Simulation summary

an antiparallel bilayer of SnS2 sliding from AbC AcB to AbC BaC stacking, under a vertical pressure of 1 GPa, sites lettered from the bottom, anions in capitals | optB86b-vdW (remark: not checked against measurements; sensitive to the choice of valence shells) | energy barrier for interlayer sliding 28.92 meV per unit cell | area-normalized sliding barrier 2.480 meV Å⁻² | maximum interlayer shear stress 591 MPa
bilayer MoSe2 (0° twist, sliding from AbA BcB to AbA CaC), under a normal load of 0.5 GPa, stacking sequence read from the bottom, uppercase = anion | rev-vdW-DF2 (remark: not checked against measurements; sensitive to the choice of valence shells) | energy barrier for interlayer sliding 20.86 meV per unit cell | area-normalized sliding barrier 2.220 meV Å⁻² | maximum interlayer shear stress 590 MPa
bilayer α-In2Se3 (tetrahedral sides facing each other) sliding from AcBbA BcCaB to AcBbA CaAbC stacking, -2% equibiaxial strain, bottom-up stacking notation, uppercase anions | LDA (remark: not checked against measurements; a layer's own planes slip at some shifts, so it may keep its form only by symmetry; a change to the β form may be easier than sliding) | energy barrier for interlayer sliding 18.49 meV per unit cell | area-normalized sliding barrier 1.403 meV Å⁻²
antiparallel bilayer ZrSe2 sliding from AbC AcB to AbC BaC stacking, under a normal load of 2 GPa, stacking sequence read from the bottom, uppercase = anion | rev-vdW-DF2 (remark: not checked against measurements; sensitive to the choice of valence shells) | energy barrier for interlayer sliding 25.09 meV per unit cell | area-normalized sliding barrier 2.040 meV Å⁻² | maximum interlayer shear stress 470 MPa
antiparallel bilayer of PtSe2 on GaSe sliding from AbbA BaC to AbbA CbA stacking, stacking sequence read from the bottom up, capital letters denote anions, lattice-matched by strain | r2SCAN+rVV10 (remark: not checked against measurements) | sliding barrier (out of AbbA BaC stacking) 16.27 meV per unit cell | sliding barrier per area (out of AbbA BaC stacking) 1.359 meV/Å² | sliding barrier (out of AbbA CbA stacking) 15.32 meV per unit cell
parallel HfS2 (top)/ZrS2 (bottom) bilayer along the AbC AbC → AbC BcA sliding path, stacking sequence read from the bottom up, capital letters denote anions, lattice-matched by strain | r2SCAN+rVV10 (remark: not checked against measurements) | sliding barrier (out of AbC AbC stacking) 25.05 meV per unit cell | sliding barrier per area (out of AbC AbC stacking) 2.170 meV/Å² | sliding barrier (out of AbC BcA stacking) 4.08 meV per unit cell | peak interlayer shear stress (out of AbC AbC stacking) 426 MPa
bilayer of α-In2Se3-type In2S3 (fourfold side down) on α-In2Se3-type In2S3 (fourfold side up) sliding from AcBbA BcCaB to AcBbA CaAbC stacking, stacking sequence read from the bottom up, capital letters denote anions | LDA (remark: not checked against measurements; a layer's own planes slip at some shifts, so it may keep its form only by symmetry; a change to the β form may be easier than sliding) | energy barrier for interlayer sliding 20.57 meV per unit cell | area-normalized sliding barrier 1.624 meV Å⁻²
antiparallel bilayer of HfS2 on GaS sliding from AbbA BaC to AbbA CbA stacking, stacking sequence read from the bottom up, capital letters denote anions, lattice-matched by strain | r2SCAN+rVV10 (remark: not checked against measurements) | sliding barrier (out of AbbA CbA stacking) 18.56 meV per unit cell | sliding barrier per area (out of AbbA CbA stacking) 1.653 meV/Å² | sliding barrier (out of AbbA BaC stacking) 8.21 meV per unit cell
bilayer WS2 (0° twist, sliding from AbA BcB to AbA CaC), under a normal load of 2 GPa, stacking sequence read from the bottom, uppercase = anion | optB86b-vdW (remark: not checked against measurements; sensitive to the choice of valence shells) | energy barrier for interlayer sliding 26.12 meV per unit cell | area-normalized sliding barrier 3.005 meV Å⁻² | maximum interlayer shear stress 828 MPa
parallel bilayer of MgCl2 on H-MoTe2 sliding from AbA BcA to AbA CaB stacking, stacking sequence read from the bottom up, capital letters denote anions, lattice-matched by strain | r2SCAN+rVV10 (remark: not checked against measurements) | sliding barrier (out of AbA BcA stacking) 13.24 meV per unit cell | sliding barrier per area (out of AbA BcA stacking) 1.205 meV/Å² | energy barrier along the sliding pathway from the AbA CaB-stacked structure 5.97 meV per unit cell | peak interlayer shear stress (out of AbA BcA stacking) 265 MPa
180°-twisted heterobilayer of SnS2 atop HfS2 sliding from the stacking sequence AbC AcB to AbC BaC, stacking sequence read from the bottom up, capital letters denote anions, lattice-matched by strain | r2SCAN+rVV10 (remark: not checked against measurements) | sliding barrier (out of AbC AcB stacking) 18.58 meV per unit cell | sliding barrier per area (out of AbC AcB stacking) 1.618 meV/Å² | sliding barrier (out of AbC BaC stacking) 8.83 meV per unit cell | peak interlayer shear stress (out of AbC AcB stacking) 357 MPa
180°-twisted heterobilayer of SnSe2 atop ZrSe2 sliding from the stacking sequence AbC AcB to AbC BaC, stacking sequence read from the bottom up, capital letters denote anions, lattice-matched by strain | r2SCAN+rVV10 (remark: not checked against measurements) | sliding barrier (out of AbC AcB stacking) 21.13 meV per unit cell | sliding barrier per area (out of AbC AcB stacking) 1.686 meV/Å² | sliding barrier (out of AbC BaC stacking) 8.59 meV per unit cell | peak interlayer shear stress (out of AbC AcB stacking) 352 MPa
an antiparallel bilayer of HfSe2 sliding from AbC AcB to AbC BaC stacking, under a vertical pressure of 8 GPa, sites lettered from the bottom, anions in capitals | optB86b-vdW (remark: not checked against measurements; sensitive to the choice of valence shells) | energy barrier for interlayer sliding 60.09 meV per unit cell | area-normalized sliding barrier 4.991 meV Å⁻² | maximum interlayer shear stress 1159 MPa
a bilayer of α-In2Se3-type Ga2S3 (fourfold side down) sliding from AbBcA BaAcB to AbBcA CbBaC stacking, sites lettered from the bottom, anions in capitals | rev-vdW-DF2 (remark: not checked against measurements; sensitive to the choice of valence shells; a change to the β form may be easier than sliding) | sliding barrier (out of AbBcA BaAcB stacking) 15.64 meV per unit cell | sliding barrier per area (out of AbBcA BaAcB stacking) 1.381 meV/Å² | sliding barrier (out of AbBcA CbBaC stacking) 13.78 meV per unit cell
an antiparallel bilayer of PtSe2 sliding from AbC AcB to AbC BaC stacking, under a vertical pressure of 4 GPa, sites lettered from the bottom, anions in capitals | rev-vdW-DF2 (remark: not checked against measurements; sensitive to the choice of valence shells) | energy barrier for interlayer sliding 67.78 meV per unit cell | area-normalized sliding barrier 5.678 meV Å⁻² | maximum interlayer shear stress 1317 MPa
an antiparallel bilayer of CdI2-type CaCl2 on InSe sliding from AbbA BaC to AbbA CbA stacking, sites lettered from the bottom, anions in capitals, strained to a common lattice | r2SCAN+rVV10 (remark: not checked against measurements) | sliding barrier (out of AbbA BaC stacking) 19.62 meV per unit cell | sliding barrier per area (out of AbbA BaC stacking) 1.398 meV/Å² | sliding barrier (out of AbbA CbA stacking) 13.23 meV per unit cell | peak interlayer shear stress (out of AbbA BaC stacking) 286 MPa
bilayer of α-In2Se3-type Ga2Se3 (fourfold side down) on α-In2Se3-type Ga2Se3 (fourfold side up) sliding from AcBbA BcCaB to AcBbA CaAbC stacking, stacking sequence read from the bottom up, capital letters denote anions | rev-vdW-DF2 (remark: not checked against measurements; sensitive to the choice of valence shells; a change to the β form may be easier than sliding) | energy barrier for interlayer sliding 15.51 meV per unit cell | area-normalized sliding barrier 1.235 meV Å⁻²